Calculated properties

compound, space group, method, maximum local moment m_max [μB], net magnetization [T], magnetic energy difference ΔE = E_other − E_FM (lowest-energy other order) [meV per magnetic atom]
triclinic Bi3 La1 Ni4 O12, "P1, no. 1", r2SCANh, 1.56, 0.21, 3
Mg3Ni3MnO8, C2/m, r2SCAN+U, 2.65, 0.08, -64